Calculated properties

## α-Al₂O₃(0001) (initially bare) after replacement of 7.3 O/nm² with 2 F per O, surface area of 1.37 nm² per cell
HSE06//r2SCAN+rVV10 results
remark: a rebuilt layer, which a real surface needn't reach
E_LUMO − E_vac for the upper half of the slab: -2.12 eV